First-principles data

Calculations on CdHgTe2 [P-4m2] with r2SCAN+D3(BJ) (remark: doubtful: it includes the strain energy of another functional's geometry) yield a mixing enthalpy with respect to F-43m CdTe and F-43m HgTe of 4.931 meV atom⁻¹.

With r2SCAN+D3(BJ), we obtain for Cd3HgTe4 [P-43m] (remark: doubtful: it includes the strain energy of another functional's geometry) a mixing enthalpy with respect to F-43m CdTe and F-43m HgTe of 3.444 meV atom⁻¹.